Relaxed structures from a DFT study of an extra F atom in amorphous TaC

They can include metastable forms, forms that only their symmetry keeps from distorting, and reference structures, such as a clean host or a free molecule. Many lattices were held, and may come from another functional. Learned potentials proposed many of the starting structures, and made any amorphous part.

A cell of the glass with one added F atom (56 C, 1 F and 56 Ta atoms), relaxed in r2SCAN:
113
Lattice="11.1527 -0.0634 0.2168 -0.0593 11.1274 -0.2813 0.2111 -0.2767 11.0504" pbc="T T T"
Ta 2.198 9.957 -0.146
Ta 2.529 3.172 0.338
C 3.352 5.895 0.366
Ta 8.013 3.974 0.528
Ta 9.868 6.414 0.453
C 10.916 8.379 0.476
Ta 8.137 1.043 0.645
Ta 5.322 2.243 0.607
Ta 11.098 0.635 0.685
Ta 4.241 7.91 0.761
C 0.577 2.666 1.142
Ta 5.692 10.415 1.066
Ta 5.2 5.126 1.227
Ta 9.124 9.361 1.208
C 2.84 5.223 1.534
C 2.236 8.28 1.453
C 1.098 10.915 1.54
C 9.938 4.54 1.633
Ta 7.12 7.349 1.609
C 3.592 2.129 1.886
C 9.453 0.357 2.197
C 6.463 1.202 2.187
Ta 0.849 4.808 2.249
C 7.099 5.145 2.333
C 9.199 7.395 2.396
Ta 0.234 7.996 2.351
C 7.185 9.362 2.414
C 5.1 7.097 2.466
Ta 9.902 2.537 2.709
Ta 1.696 1.731 2.77
Ta 2.56 9.961 2.8
Ta 6.932 3.102 3.169
Ta 3.687 3.926 3.18
Ta 8.912 5.428 3.288
Ta 3.012 7.062 3.254
Ta 4.65 1.052 3.374
Ta 10.62 10.706 3.409
Ta 7.666 0.089 3.592
C 0.87 6.471 3.712
Ta 5.4 9.044 3.652
C 1.658 3.588 3.861
Ta 5.911 6.008 4.103
Ta 8.401 8.394 4.147
C 2.661 0.651 4.303
C 11.073 1.526 4.281
C 8.92 3.469 4.321
C 3.243 8.848 4.424
C 4.979 2.826 4.558
C 3.816 5.685 4.707
C 5.654 10.909 4.775
C 6.009 3.803 4.923
C 8.979 10.514 4.944
Ta 1.807 5.102 5.212
C 8.586 6.372 5.277
C 6.122 7.949 5.308
Ta 3.519 10.686 5.504
Ta 9.42 1.803 5.586
Ta 11.006 7.243 5.64
Ta 1.39 2.014 5.66
Ta 7.752 4.292 5.9
Ta 6.142 1.652 5.984
Ta 3.97 7.603 5.975
C 8.936 7.428 6.203
Ta 4.517 4.434 6.302
C 2.603 3.504 6.554
C 0.18 5.663 6.556
Ta 6.154 9.736 6.62
Ta 9.455 9.43 6.689
Ta 6.807 6.792 6.924
C 2.085 0.609 7.142
C 7.891 2.271 7.072
C 10.861 2.483 7.091
C 0.306 8.688 7.069
C 4.179 9.524 7.313
C 4.893 6.265 7.528
C 3.491 6.156 7.704
Ta 1.523 6.967 7.816
C 5.505 1.146 7.905
Ta 0.894 4.144 7.864
C 7.821 5.007 7.902
Ta 2.025 9.838 7.857
F 10.022 0.091 7.995
C 7.777 9.788 8.025
Ta 3.472 2.206 8.066
Ta 9.785 6.09 8.275
Ta 9.281 3.292 8.396
Ta 0.576 1.267 8.471
Ta 6.337 3.204 8.454
Ta 7.637 0.807 8.838
Ta 4.15 8.024 8.841
C 8.709 9.284 9.105
C 2.674 3.758 9.346
C 1.685 2.745 9.409
C 0.444 5.699 9.408
C 8.742 7.712 9.445
C 2.046 8.244 9.429
Ta 4.846 -0.068 9.539
Ta 4.296 5.038 9.47
C 0.944 10.729 9.501
Ta 10.875 8.839 9.658
Ta 7.336 5.726 9.839
Ta 6.712 8.686 9.867
C 5.601 6.899 10.044
C 9.149 2.004 10.118
C 9.344 4.771 10.052
C 9.129 10.081 10.317
C 3.81 1.369 10.368
C 6.114 3.908 10.454
C 6.622 0.148 10.61
C 4.527 9.378 10.553
Ta 10.961 3.397 10.779
C 8.354 7.498 10.848
Ta 1.724 6.723 10.861

A cell of the glass after its guest was taken out (56 C and 56 Ta atoms), relaxed in r2SCAN:
112
Lattice="11.1527 -0.0634 0.2168 -0.0593 11.1274 -0.2813 0.2111 -0.2767 11.0504" pbc="T T T"
Ta 2.251 10.042 -0.17
Ta 2.487 3.084 0.312
C 3.357 5.926 0.358
Ta 9.864 6.39 0.45
C 10.902 8.354 0.48
Ta 8.133 1.045 0.641
Ta 5.297 2.22 0.595
Ta 7.984 3.981 0.554
Ta 11.075 0.624 0.682
Ta 4.245 7.917 0.749
Ta 5.689 10.408 1.067
C 0.56 2.654 1.157
Ta 5.195 5.131 1.226
Ta 9.135 9.354 1.205
C 2.241 8.296 1.448
C 2.833 5.211 1.497
C 1.096 10.915 1.534
Ta 7.129 7.347 1.603
C 9.929 4.53 1.66
C 3.584 2.125 1.893
C 9.436 0.357 2.207
C 6.452 1.203 2.177
Ta 0.848 4.81 2.247
C 7.1 5.148 2.336
C 9.194 7.395 2.413
Ta 0.229 7.981 2.357
C 7.194 9.356 2.418
C 5.103 7.099 2.458
Ta 9.882 2.525 2.734
Ta 1.681 1.734 2.781
Ta 2.554 9.968 2.796
Ta 6.907 3.107 3.163
Ta 3.673 3.927 3.162
Ta 3.018 7.071 3.25
Ta 8.91 5.434 3.315
Ta 4.643 1.049 3.369
Ta 10.629 10.703 3.397
Ta 7.657 0.081 3.58
C 0.868 6.473 3.722
Ta 5.412 9.035 3.655
C 1.659 3.597 3.866
Ta 5.915 5.996 4.098
Ta 8.418 8.396 4.182
C 2.661 0.648 4.307
C 11.07 1.519 4.295
C 8.889 3.421 4.329
C 3.258 8.852 4.417
C 4.963 2.828 4.552
C 3.817 5.686 4.704
C 5.657 10.899 4.79
C 6.002 3.788 4.928
C 8.974 10.533 4.923
Ta 1.809 5.11 5.219
C 8.632 6.399 5.308
C 6.126 7.933 5.305
Ta 3.529 10.691 5.505
Ta 9.476 1.68 5.696
Ta 1.402 2.008 5.664
Ta 10.98 7.251 5.651
Ta 7.76 4.267 5.893
Ta 6.124 1.652 5.989
Ta 3.987 7.602 5.97
Ta 4.511 4.433 6.305
C 8.946 7.45 6.29
C 2.592 3.514 6.572
C 0.184 5.668 6.569
Ta 6.187 9.713 6.624
Ta 9.549 9.594 6.684
Ta 6.817 6.764 6.916
C 7.872 2.289 7.049
C 0.357 8.684 7.034
C 2.115 0.641 7.148
C 10.859 2.508 7.096
C 4.191 9.532 7.308
C 4.876 6.256 7.535
C 3.471 6.166 7.699
Ta 1.514 6.986 7.825
Ta 2.013 9.865 7.838
C 5.486 1.196 7.915
Ta 0.873 4.134 7.869
C 7.815 4.993 7.909
C 7.903 9.868 7.977
Ta 3.465 2.214 8.09
Ta 9.77 6.085 8.266
Ta 0.512 1.216 8.437
Ta 6.336 3.228 8.446
Ta 9.277 3.274 8.398
Ta 7.659 0.829 8.809
Ta 4.147 8.03 8.834
C 8.759 9.309 9.094
C 1.614 2.741 9.412
C 2.614 3.769 9.375
C 0.414 5.755 9.393
C 8.751 7.721 9.426
C 2.054 8.289 9.434
Ta 4.856 -0.099 9.508
Ta 4.269 5.027 9.469
C 0.93 10.736 9.498
Ta 10.903 8.851 9.663
Ta 7.329 5.724 9.846
Ta 6.737 8.708 9.855
C 5.616 6.917 10.002
C 9.242 1.927 10.082
C 9.333 4.736 10.058
C 9.139 10.067 10.34
C 3.749 1.276 10.364
C 6.091 3.904 10.452
C 4.561 9.367 10.532
C 6.631 0.14 10.593
Ta 10.921 3.34 10.799
C 8.369 7.498 10.831
Ta 1.723 6.763 10.863

A cell of the glass after its guest was taken out (56 C and 56 Ta atoms), relaxed in r2SCAN:
112
Lattice="11.1527 -0.0634 0.2168 -0.0593 11.1274 -0.2813 0.2111 -0.2767 11.0504" pbc="T T T"
Ta 2 9.817 -0.075
Ta 2.626 3.347 0.297
C 3.329 5.813 0.345
Ta 9.84 6.593 0.318
C 10.931 8.501 0.354
Ta 7.984 4.093 0.544
Ta 5.317 2.357 0.638
Ta 11.013 0.673 0.683
Ta 4.243 7.967 0.749
Ta 8.111 1.318 0.881
Ta 5.885 10.503 0.867
C 0.624 2.706 1.093
Ta 5.191 5.181 1.263
Ta 8.998 9.479 1.256
C 2.253 8.207 1.468
C 9.96 4.654 1.596
C 2.838 5.238 1.569
C 1.014 10.882 1.574
Ta 7.131 7.375 1.663
C 3.577 2.148 1.817
C 6.438 1.224 2.209
Ta 0.845 4.824 2.247
Ta 0.226 8.1 2.242
C 9.384 0.429 2.353
C 7.114 5.201 2.372
C 9.218 7.503 2.391
C 7.155 9.394 2.448
C 5.087 7.133 2.466
Ta 1.679 1.733 2.7
Ta 9.926 2.614 2.712
Ta 2.556 9.961 2.797
Ta 6.933 3.161 3.191
Ta 3.691 3.922 3.194
Ta 8.966 5.493 3.287
Ta 2.988 7.076 3.254
Ta 4.642 1.08 3.378
Ta 10.568 10.758 3.459
C 0.834 6.513 3.649
Ta 5.381 9.071 3.605
Ta 7.581 0.087 3.706
C 1.666 3.597 3.824
Ta 5.897 6.008 4.108
C 2.64 0.654 4.264
C 11.059 1.581 4.279
C 8.924 3.491 4.317
Ta 8.308 8.383 4.261
C 3.219 8.856 4.426
C 4.984 2.841 4.535
C 3.812 5.688 4.709
C 5.603 10.946 4.756
C 5.99 3.834 4.962
C 8.957 10.574 4.982
Ta 1.821 5.083 5.205
C 8.698 6.346 5.302
C 6.138 7.958 5.282
Ta 3.486 10.71 5.489
Ta 1.377 1.976 5.628
Ta 10.982 7.184 5.62
Ta 9.391 1.763 5.662
Ta 7.78 4.254 5.927
Ta 6.097 1.684 6.01
Ta 4.032 7.641 5.952
Ta 4.487 4.412 6.324
C 8.933 7.377 6.297
C 2.546 3.522 6.523
C 0.179 5.612 6.531
Ta 6.088 9.803 6.626
Ta 9.566 9.39 6.668
Ta 6.812 6.734 6.881
C 0.418 8.688 6.979
C 2.069 0.587 7.087
C 7.824 2.295 7.103
C 10.793 2.356 7.148
C 4.129 9.523 7.324
C 4.858 6.259 7.522
C 3.448 6.193 7.635
Ta 0.855 4.062 7.801
C 5.67 0.857 7.87
C 7.758 4.916 7.926
Ta 1.491 6.915 7.858
C 7.783 9.466 7.945
Ta 2.029 9.871 7.881
Ta 3.537 2.171 7.988
Ta 9.743 5.945 8.241
Ta 0.645 1.274 8.504
Ta 9.159 3.115 8.539
C 8.841 8.784 8.642
Ta 6.316 2.909 8.726
Ta 4.118 8.009 8.847
Ta 7.528 0.322 9.132
C 2.648 3.812 9.209
C 1.737 2.76 9.393
C 0.458 5.664 9.37
C 1.993 8.191 9.41
Ta 4.773 -0.094 9.516
Ta 4.31 5.063 9.468
C 8.819 7.541 9.473
Ta 10.79 9.113 9.53
C 1.034 10.82 9.558
Ta 6.724 8.6 9.748
Ta 7.301 5.756 9.782
C 4.362 1.913 9.982
C 9.307 4.738 10.044
C 7.94 2.134 10.134
C 5.543 6.87 10.097
C 6.081 4.061 10.523
C 9.357 10.504 10.451
C 4.492 9.457 10.592
C 7.933 10.274 10.719
Ta 11.125 3.617 10.823
Ta 1.757 6.629 10.843
C 8.283 7.52 10.849

A cell of the glass with one added F atom (56 C, 1 F and 56 Ta atoms), relaxed in r2SCAN:
113
Lattice="11.1527 -0.0634 0.2168 -0.0593 11.1274 -0.2813 0.2111 -0.2767 11.0504" pbc="T T T"
Ta 1.857 9.842 -0.075
C 3.161 5.828 0.373
Ta 9.845 6.492 0.375
C 10.946 8.513 0.379
Ta 2.428 3.525 0.458
Ta 5.32 2.451 0.612
Ta 10.916 0.675 0.68
Ta 8.068 1.404 0.705
Ta 7.86 4.23 0.691
Ta 4.172 8.065 0.785
Ta 5.867 10.488 0.925
C 0.493 2.698 1.167
Ta 5.107 5.283 1.202
Ta 9.042 9.414 1.281
C 2.204 8.234 1.533
C 9.892 4.638 1.639
Ta 7.092 7.374 1.575
C 0.933 10.887 1.614
C 2.809 5.312 1.677
C 3.491 2.242 1.768
C 6.358 1.282 2.132
C 9.291 0.491 2.294
Ta 0.748 4.844 2.303
Ta 0.205 8.086 2.306
C 7.039 5.252 2.419
C 9.16 7.466 2.387
C 7.128 9.398 2.421
C 5.044 7.173 2.47
Ta 1.617 1.747 2.725
Ta 9.833 2.602 2.742
Ta 2.479 9.989 2.837
Ta 6.826 3.192 3.197
Ta 3.61 3.98 3.206
Ta 4.555 1.136 3.328
Ta 8.906 5.504 3.325
Ta 2.946 7.09 3.29
Ta 10.488 10.797 3.412
Ta 7.544 0.149 3.616
Ta 5.342 9.095 3.571
C 0.827 6.534 3.701
C 1.598 3.6 3.873
Ta 5.859 6.048 4.11
Ta 8.318 8.444 4.196
C 2.624 0.691 4.279
C 10.994 1.575 4.297
C 8.838 3.486 4.343
C 4.932 2.901 4.53
C 3.19 8.9 4.481
C 3.776 5.726 4.75
C 5.643 -0.136 4.932
C 8.876 10.554 4.938
C 5.95 3.881 5.017
Ta 1.772 5.087 5.237
C 6.139 7.995 5.241
C 8.706 6.404 5.256
Ta 3.491 10.782 5.526
Ta 1.275 1.989 5.646
Ta 11 7.236 5.644
Ta 9.333 1.719 5.697
Ta 6.073 1.712 5.917
Ta 7.756 4.258 5.925
Ta 4.056 7.66 6.009
C 8.982 7.401 6.247
Ta 4.437 4.483 6.358
C 2.534 3.478 6.548
Ta 6.135 9.867 6.458
C 0.186 5.661 6.573
Ta 9.579 9.491 6.652
Ta 6.905 6.906 6.93
C 0.401 8.701 7.028
C 1.938 0.556 7.071
C 7.759 2.25 7.12
C 10.736 2.499 7.091
C 4.199 9.502 7.351
C 5.09 1.11 7.57
C 4.984 6.267 7.593
C 3.571 6.15 7.735
C 7.613 9.169 7.731
C 7.889 5.113 7.822
Ta 1.565 6.89 7.842
Ta 0.784 4.085 7.851
Ta 2 9.848 7.865
Ta 3.259 2.164 7.968
Ta 9.803 6.043 8.263
Ta 9.184 3.2 8.427
Ta 0.357 1.171 8.478
C 8.697 8.924 8.609
Ta 6.294 2.703 8.697
Ta 4.12 7.998 8.91
Ta 8.339 0.048 9.122
Ta 5.062 -0.21 9.287
C 2.638 3.623 9.366
C 0.411 5.673 9.409
C 2.011 8.22 9.376
Ta 10.734 9.116 9.447
C 1.552 2.739 9.475
Ta 4.29 4.898 9.533
C 8.867 7.643 9.466
C 1.054 10.855 9.571
Ta 7.285 5.713 9.734
Ta 6.724 8.55 9.771
C 9.676 1.694 9.927
C 6.593 1.104 10.045
F 3.733 1.186 10.109
C 9.231 4.712 10.064
C 5.506 6.772 10.32
C 6.1 3.97 10.476
C 4.576 9.512 10.53
C 9.337 10.394 10.556
Ta 10.839 3.352 10.807
Ta 1.666 6.745 10.816
C 8.339 7.507 10.824
C 7.903 10.189 10.803

A cell of the glass after its guest was taken out (56 C and 56 Ta atoms), relaxed in r2SCAN:
112
Lattice="11.1527 -0.0634 0.2168 -0.0593 11.1274 -0.2813 0.2111 -0.2767 11.0504" pbc="T T T"
Ta 2.046 9.967 -0.107
C 3.148 5.853 0.34
Ta 2.441 3.468 0.41
Ta 9.82 6.486 0.367
C 10.87 8.486 0.403
Ta 5.309 2.446 0.627
Ta 10.937 0.675 0.686
Ta 8.079 1.399 0.709
Ta 7.857 4.228 0.678
Ta 4.174 8.054 0.784
Ta 5.872 10.507 0.905
C 0.498 2.71 1.164
Ta 5.088 5.275 1.183
Ta 9.042 9.407 1.271
C 2.194 8.281 1.526
C 9.889 4.636 1.631
C 2.778 5.299 1.622
Ta 7.076 7.376 1.576
C 0.971 10.913 1.584
C 3.491 2.185 1.736
C 6.368 1.284 2.145
C 9.297 0.49 2.295
Ta 0.755 4.846 2.291
Ta 0.189 8.072 2.334
C 7.021 5.249 2.403
C 9.145 7.46 2.384
C 7.13 9.4 2.425
C 5.035 7.175 2.47
Ta 1.624 1.756 2.731
Ta 9.835 2.612 2.738
Ta 2.446 9.993 2.859
Ta 6.825 3.2 3.2
Ta 3.608 3.976 3.181
Ta 4.554 1.146 3.338
Ta 8.893 5.504 3.31
Ta 2.951 7.098 3.287
Ta 10.505 10.802 3.406
Ta 7.538 0.148 3.634
Ta 5.354 9.097 3.588
C 0.838 6.527 3.713
C 1.587 3.604 3.862
Ta 5.851 6.041 4.103
Ta 8.346 8.448 4.185
C 2.624 0.697 4.289
C 10.994 1.582 4.303
C 8.832 3.484 4.339
C 4.932 2.921 4.517
C 3.205 8.892 4.48
C 3.772 5.713 4.735
C 5.65 -0.141 4.924
C 8.91 10.552 4.93
C 5.954 3.888 5.021
Ta 1.77 5.084 5.226
C 8.708 6.413 5.241
C 6.134 8.006 5.253
Ta 3.495 10.788 5.54
Ta 9.334 1.72 5.702
Ta 1.279 1.992 5.656
Ta 11.028 7.241 5.661
Ta 6.068 1.722 5.909
Ta 7.761 4.258 5.924
Ta 4.067 7.649 6.005
C 9.005 7.408 6.226
Ta 4.428 4.472 6.357
Ta 6.109 9.915 6.522
C 2.548 3.455 6.555
C 0.22 5.668 6.596
Ta 9.592 9.49 6.666
Ta 6.926 6.933 6.917
C 1.908 0.547 7.063
C 7.74 2.243 7.146
C 10.733 2.524 7.099
C 0.405 8.689 7.074
C 4.163 9.473 7.336
C 5.118 0.968 7.525
C 5.006 6.252 7.579
C 3.584 6.149 7.73
C 7.631 9.186 7.723
C 7.937 5.146 7.797
Ta 0.826 4.085 7.873
Ta 1.569 6.916 7.876
Ta 2.031 9.902 7.911
Ta 3.285 2.112 8.004
Ta 9.817 6.058 8.277
Ta 9.17 3.209 8.415
Ta 0.334 1.168 8.46
C 8.713 8.916 8.616
Ta 6.227 2.623 8.723
Ta 4.133 7.982 8.889
Ta 8.349 0.04 9.128
Ta 4.965 -0.172 9.304
C 2.622 3.626 9.347
C 0.44 5.675 9.442
C 2.037 8.27 9.411
C 1.575 2.677 9.487
Ta 4.273 4.887 9.503
C 8.84 7.627 9.462
Ta 10.752 9.099 9.494
C 1.016 10.844 9.578
Ta 7.265 5.707 9.706
Ta 6.716 8.57 9.748
C 9.648 1.71 9.927
C 6.538 1.042 10.099
C 9.217 4.716 10.052
C 5.496 6.774 10.304
C 6.087 3.954 10.451
C 4.564 9.518 10.549
C 9.34 10.4 10.558
Ta 10.839 3.356 10.791
Ta 1.641 6.834 10.848
C 8.306 7.495 10.816
C 7.906 10.184 10.807

A cell of the glass with one added F atom (56 C, 1 F and 56 Ta atoms), relaxed in r2SCAN:
113
Lattice="11.0923 0.0934 0.0204 0.0933 11.0498 0.0269 0.0204 0.0267 11.0192" pbc="T T T"
Ta 7.133 5.03 0.106
C 8.432 0.184 0.408
C 7.143 2.712 0.384
Ta 2.029 9.699 0.531
Ta 10.068 4.311 0.61
C 6.114 9.818 0.66
Ta 0.916 6.845 0.822
Ta 10.176 9.776 1.048
Ta 8.974 7.087 1.148
C 3.806 8.227 1.071
C 5.555 5.546 1.321
Ta 0.699 1.511 1.357
C 2.883 4.121 1.512
C 2.612 5.578 1.499
Ta 6.002 7.717 1.523
C 2.486 0.252 1.653
Ta 8.843 2.054 1.787
Ta 4.43 10.272 1.94
C 8.118 4.495 2.03
C 5.406 1.06 2.111
Ta 3.46 2.151 2.072
C 10.612 6.035 2.135
C 0.972 8.686 2.086
Ta 7.379 10.489 2.323
C 10.656 3.222 2.435
Ta 6.388 2.929 2.46
C 10.486 0.438 2.585
C 9.049 8.803 2.689
Ta 4.321 4.933 2.875
Ta 3.058 7.562 2.908
C 7.784 8.074 2.921
Ta 1.25 4.63 2.989
Ta 6.974 5.87 3.322
C 9.353 0.562 3.403
C 1.896 2.415 3.527
C 5.014 6.903 3.5
Ta 1.786 10.175 3.54
Ta 9.56 4.671 3.585
Ta 10.911 7.711 3.66
C 4.007 9.616 3.838
C 2.987 1.733 4.204
Ta 10.978 2.02 4.234
Ta 4.927 0.692 4.297
C 5.777 4.133 4.302
C 2.822 5.325 4.394
Ta 6.147 8.484 4.432
C 6.889 10.592 4.399
C 1.753 8.269 4.57
C 6.126 2.743 4.714
Ta 8.905 9.836 4.691
Ta 7.974 1.488 4.751
C 10.883 5.821 4.882
C 0.51 0.036 5.058
C 9.29 3.114 5.295
C 6.865 6.591 5.497
Ta 2.606 3.474 5.572
Ta 4.694 5.855 5.566
Ta 1.671 6.449 5.656
C 10.049 8.453 5.707
Ta 7.417 4.237 5.776
Ta 3.579 9.007 5.798
Ta 8.985 6.745 5.874
Ta 2.328 0.778 6.245
C 0.875 2.463 6.216
Ta 0.784 9.343 6.179
C 4.427 0.063 6.288
Ta 10.684 4.332 6.449
Ta 6.563 10.277 6.567
C 8.58 11.09 6.563
Ta 10.393 0.942 6.775
Ta 5.424 2.147 6.771
C 6.65 6.142 6.886
C 3.439 7.013 6.877
C 4.208 3.965 6.956
C 9.424 5.615 7.588
C 7.084 3.276 7.728
Ta 9.481 9.306 7.688
Ta 5.294 7.608 7.88
Ta 2.724 5.223 8.037
C 7.254 8.84 8.127
Ta 7.743 1.283 8.196
C 9.764 2.349 8.182
C 0.367 8.592 8.223
C 2.418 1.108 8.425
Ta 0.896 2.605 8.432
Ta 5.723 4.81 8.363
Ta 4.237 10.82 8.351
Ta 2.357 7.994 8.496
C 6.048 9.543 8.63
Ta 8.711 4.005 8.836
Ta 8.005 6.841 8.772
C 5.5 1.38 8.882
Ta 3.748 2.65 8.87
Ta 1.094 10.625 8.879
Ta 10.855 6.674 9.109
C 2.873 9.729 9.62
C 4 4.508 9.734
C 1.839 6.331 9.742
C 6.071 6.803 9.852
C 9.457 8.397 10.034
C 7.971 0.383 10.063
Ta 9.965 1.441 10.159
C 9.105 5.758 10.334
Ta 4.706 8.944 10.294
Ta 7.594 9.373 10.277
C 0.404 2.865 10.564
Ta 1.904 4.336 10.687
C 8.452 3.052 10.808
Ta 4.186 6.253 10.825
C 10.55 8.052 10.84
C 0.439 10.966 10.843
Ta 6.044 0.967 10.946
F 4.065 1.973 10.975

A cell of the glass after its guest was taken out (56 C and 56 Ta atoms), relaxed in r2SCAN:
112
Lattice="11.0923 0.0934 0.0204 0.0933 11.0498 0.0269 0.0204 0.0267 11.0192" pbc="T T T"
Ta 7.135 5.021 0.103
C 8.471 0.166 0.418
C 7.149 2.711 0.368
Ta 2.028 9.691 0.534
Ta 10.081 4.318 0.605
C 6.118 9.802 0.673
Ta 0.955 6.837 0.823
Ta 10.172 9.767 1.026
Ta 8.982 7.075 1.15
C 3.787 8.211 1.066
Ta 0.695 1.509 1.343
C 5.549 5.508 1.302
C 2.876 4.087 1.542
C 2.608 5.523 1.481
Ta 5.978 7.685 1.52
C 2.491 0.271 1.617
Ta 8.843 2.066 1.784
Ta 4.428 10.293 1.909
C 8.123 4.505 2.027
C 5.385 1.092 2.073
Ta 3.429 2.138 2.119
C 10.631 6.037 2.127
C 0.972 8.692 2.097
Ta 7.394 10.48 2.326
Ta 6.368 2.941 2.427
C 10.658 3.227 2.429
C 10.471 0.451 2.568
C 9.046 8.809 2.695
Ta 4.326 4.944 2.87
Ta 3.086 7.596 2.936
C 7.779 8.078 2.917
Ta 1.244 4.643 3.009
Ta 6.981 5.877 3.322
C 9.344 0.564 3.396
C 5.033 6.905 3.487
Ta 1.802 10.191 3.547
C 1.882 2.425 3.563
Ta 9.558 4.678 3.581
Ta 10.917 7.722 3.652
C 4.014 9.618 3.822
C 2.983 1.728 4.225
Ta 10.959 2.025 4.234
Ta 4.929 0.666 4.285
C 5.781 4.14 4.288
C 2.826 5.327 4.395
Ta 6.154 8.492 4.437
C 6.894 10.593 4.396
C 1.762 8.285 4.574
Ta 7.962 1.493 4.746
C 6.116 2.752 4.706
Ta 8.913 9.851 4.714
C 10.888 5.823 4.878
C 0.497 0.034 5.055
C 9.269 3.136 5.284
C 6.857 6.599 5.506
Ta 2.594 3.477 5.602
Ta 4.69 5.859 5.563
Ta 1.671 6.454 5.643
C 10.053 8.451 5.708
Ta 7.407 4.239 5.779
Ta 3.594 9.018 5.798
Ta 8.983 6.746 5.866
Ta 2.329 0.785 6.245
C 0.846 2.464 6.215
Ta 0.784 9.34 6.176
C 4.427 0.063 6.3
Ta 10.679 4.337 6.448
Ta 6.557 10.278 6.578
C 8.571 11.101 6.562
Ta 10.39 0.922 6.773
Ta 5.45 2.135 6.768
C 4.228 3.999 6.932
C 6.654 6.148 6.892
C 3.442 7.034 6.873
C 9.436 5.634 7.595
C 7.086 3.268 7.736
Ta 9.486 9.298 7.697
Ta 5.296 7.613 7.892
Ta 2.752 5.253 8.037
C 7.253 8.852 8.143
Ta 7.741 1.278 8.199
C 9.743 2.323 8.184
C 0.37 8.57 8.218
C 2.388 1.091 8.422
Ta 0.868 2.596 8.424
Ta 5.726 4.809 8.364
Ta 4.229 10.854 8.384
Ta 2.361 7.993 8.506
C 6.045 9.557 8.644
Ta 3.689 2.688 8.764
Ta 8.721 4.002 8.83
Ta 8.015 6.848 8.78
Ta 1.088 10.615 8.879
C 5.409 1.441 8.974
Ta 10.876 6.646 9.115
C 2.868 9.718 9.617
C 4.052 4.446 9.77
C 1.87 6.303 9.759
C 6.078 6.813 9.866
C 9.47 8.389 10.047
C 7.943 0.388 10.089
Ta 9.962 1.426 10.167
C 9.114 5.756 10.334
Ta 4.701 8.955 10.301
Ta 7.603 9.368 10.297
C 0.384 2.865 10.555
Ta 1.97 4.244 10.672
C 8.461 3.056 10.804
Ta 4.171 6.256 10.781
C 10.572 8.035 10.842
C 0.447 10.963 10.843
Ta 6.04 0.968 10.9

A cell of the glass after its guest was taken out (56 C and 56 Ta atoms), relaxed in r2SCAN:
112
Lattice="11.0923 0.0934 0.0204 0.0933 11.0498 0.0269 0.0204 0.0267 11.0192" pbc="T T T"
Ta 7.139 5.021 0.09
C 8.462 0.14 0.416
C 7.161 2.705 0.389
Ta 2.035 9.688 0.524
Ta 10.089 4.3 0.596
C 6.111 9.803 0.697
Ta 0.974 6.837 0.83
Ta 10.2 9.736 1.038
C 3.762 8.204 1.061
Ta 0.661 1.486 1.247
Ta 8.984 7.024 1.171
C 5.551 5.489 1.291
C 2.862 4.038 1.523
C 2.606 5.462 1.45
Ta 5.949 7.67 1.512
C 2.461 0.292 1.616
Ta 8.85 2.015 1.776
Ta 4.405 10.316 1.901
C 8.15 4.585 1.992
C 5.333 1.131 2.063
C 10.664 6.013 2.132
C 0.96 8.672 2.09
Ta 3.364 2.141 2.196
Ta 7.458 10.392 2.328
Ta 6.35 2.939 2.406
C 10.654 3.182 2.397
C 10.546 0.405 2.586
C 9.028 8.775 2.732
Ta 4.318 4.968 2.854
C 7.752 8.036 2.881
Ta 3.105 7.651 2.981
Ta 1.277 4.611 3.056
Ta 6.974 5.873 3.311
C 9.362 0.546 3.365
C 5.041 6.918 3.475
Ta 1.679 10.196 3.503
Ta 9.577 4.667 3.563
C 1.922 2.547 3.706
Ta 10.896 7.711 3.656
C 3.99 9.635 3.813
Ta 10.97 2.019 4.216
Ta 4.937 0.635 4.281
C 3.012 1.78 4.31
C 5.761 4.127 4.27
C 2.836 5.37 4.392
Ta 6.163 8.477 4.447
C 6.926 10.564 4.383
C 1.749 8.303 4.577
Ta 7.938 1.503 4.694
C 6.106 2.746 4.691
Ta 8.99 9.907 4.763
C 10.886 5.816 4.882
C 0.452 0.029 5.068
C 9.27 3.115 5.26
C 6.85 6.593 5.497
Ta 4.683 5.864 5.563
Ta 1.663 6.468 5.648
Ta 2.573 3.519 5.661
C 10.066 8.442 5.747
Ta 7.405 4.25 5.754
Ta 3.598 9.048 5.788
Ta 8.975 6.752 5.878
C 0.828 2.455 6.222
Ta 0.793 9.347 6.184
C 4.436 0.073 6.303
Ta 2.321 0.789 6.253
Ta 10.656 4.322 6.437
Ta 6.566 10.272 6.573
C 8.563 11.114 6.577
Ta 10.383 0.931 6.785
Ta 5.452 2.149 6.756
C 4.248 4.026 6.936
C 6.676 6.157 6.893
C 3.448 7.064 6.869
C 9.449 5.638 7.604
C 7.089 3.272 7.713
Ta 9.492 9.299 7.723
Ta 5.303 7.623 7.893
Ta 2.776 5.29 8.039
Ta 7.727 1.282 8.199
C 9.735 2.344 8.168
C 0.372 8.582 8.239
C 7.258 8.862 8.15
C 2.391 1.099 8.414
Ta 0.867 2.598 8.422
Ta 5.74 4.819 8.357
Ta 4.245 10.873 8.389
Ta 2.37 8.011 8.511
Ta 3.688 2.708 8.735
C 6.053 9.566 8.653
Ta 8.715 4.008 8.824
Ta 8.022 6.85 8.771
Ta 1.088 10.619 8.876
C 5.402 1.459 8.998
Ta 10.888 6.648 9.108
C 2.877 9.741 9.616
C 4.07 4.443 9.771
C 1.882 6.322 9.768
C 6.089 6.828 9.876
C 7.947 0.359 10.08
Ta 9.948 1.417 10.134
C 9.457 8.361 10.061
C 9.123 5.753 10.329
Ta 4.697 8.966 10.303
Ta 7.594 9.345 10.316
C 0.387 2.866 10.531
Ta 1.978 4.241 10.634
C 8.461 3.043 10.799
Ta 4.158 6.258 10.76
C 0.419 10.927 10.823
Ta 6.058 0.95 10.918
C 10.561 8.007 10.855
